Q: What does transition-state theory on optB88-vdW//r2SCAN+rVV10 give for HfCl4 adsorbed on a full inhibitor layer of 3-hexyne (bound by hexyne → C6H9* + ½ H2; 3.4 per nm²) on clean W(110) surface (1.48 nm² surface unit cell, gas-phase pressure of 10 Pa) (remark: not checked against measurements; with estimated vibrations)?
A: The log10 of the equilibrium fractional coverage by the intact molecule, ignoring reactions (250 °C) is -7.9.